compound, symmetry, system, functional, remark, result
Hf2ZrS2Se4, "C2/m, No. 12", ε_biax = -2% in the (001) plane, r²SCAN+D3(BJ), without LO-TO splitting, top optical phonon 316 cm⁻¹
BaCaSb, "P4/nmm, No. 129", -, PET-OMat-S (machine-learned potential), -, lowest optical phonon at the zone centre (negative if imaginary) 52.41 cm⁻¹
CdHgZn2Te4, "P-42m, No. 111", -, PET-OMAD-S (machine-learned potential), -, energy of formation -0.32 eV per atom
K3AlP2, Ibam, -, r2SCAN, -, energy of formation -0.64 eV per atom